Computed values

We ran DFT-PBE on the (100) surface of matlockite-type BaFCl (space group P4/nmm) (6.6 Å film) and found that its mean distance to the nearest neighbour is 2.749 Å and its distance between the film's outermost nuclei is 4.812 Å.